RPA+ on r2SCAN's orbitals predicts that diffusion of interstitial Au in ZnSe (zinc selenide) (+1 charge state) (remark: this method missed its lab check) has a migration barrier in all three dimensions of 0.30 eV.

DFT-r2SCAN gives Mn2NbTa(102) [P4/mmm, No. 123] (Mn2NbTa-terminated, with Mn2NbTa beneath) a specific surface energy of 3.13 J/m².

DFT-HSE06 predicts that the (100) surface of Aurivillius-phase SrBi2Ta2O9 [Cmc21] (ending in half a plane of O over Bi, from the bulk band edges) has a VBM depth below vacuum of 8.57 eV.

DFT-r2SCAN gives O3PdSr2(110) [Immm, No. 71] (terminated by half a layer of O, with Sr2PdO2 beneath) a specific surface energy of 1.08 J/m².